Calculated properties

Calculations on an In atom (bonded to 4 O; 2.85 Å from the defect) at interstitial H (charge -1; as a hydroxyl; nearest metals Zn at 2.5 Å, In at 2.7 Å, In at 2.9 Å, Zn at 3.0 Å and In at 3.4 Å) in reduced-density amorphous InGaZnO4 (ρ = 5.24 g cm⁻³) with LAK on r2SCAN geometries (remark: such values missed their lab check, which had only other elements; a learned potential made the glass; the structure isn't a minimum in HSE06; it may ionize in a larger cell; metals trap two of the electrons, and in HSE06 such forms are almost never as stable as charge +1; the sign means little, as η is near 1) yield a ¹¹⁵In quadrupolar coupling constant C_Q of -203 MHz.